Crystal & Space group & System & Method & Remark & Result \\
\hline
TaN & #189 & interstitial S atom, ground-state site, kick-out geometry with S on the N site, S neighbors: 5 Ta and 6 N, matrix N shifted off-lattice, S source gas: S$_2$ & r²SCAN & not checked against measurements; the small cell strains the interstitial, raising its energy & solution energy E$_{sol}$ excluding zero-point energy 3.85 eV; heat of solution with zero-point correction 3.92 eV \\
zircon (ZrSiO$_4$) & - & complex formed by an O-site vacancy and a F dopant on an O site, charge -2, spin 1/2, about Cs symmetry, nucleus: F with 2 Zr at 2.08 to 2.26 Å, part of the defect, 4.32 Å from the atom with the most spin & r²SCAN on HSE06 geometries & in a test radical the isotropic part was over 25% off the all-electron value & Fermi contact hyperfine constant for ¹⁹F -43.0 MHz; ¹⁹F axial hyperfine parameter (A∥ − a$_{iso}$)/2 -3.82 MHz \\
AbA AbA-stacked bilayer of MoSSe (Se-Mo-S from the bottom) over MoSSe (S-Mo-Se from the bottom) & - & ε$_{xx}$ = ε$_{yy}$ = +4%, atomic planes listed from the bottom, A/B/C for anions and a/b/c for cations & optB86b-vdW & not checked against measurements; sensitive to the choice of valence shells & relative energy with respect to AbA BcB stacking 79.12 meV per unit cell; d$_{int}$ (distance between the layers' facing atomic planes) 3.803 Å \\
CF$_3$C(O)CC(CF$_3$)O* → CC(CF$_3$)O* + CF$_3$CO* on Ir(100) & - & - & r²SCAN+rVV10//rev-vdW-DF2 & not checked against measurements & Δ$_r$E for separately adsorbed species -0.14 eV \\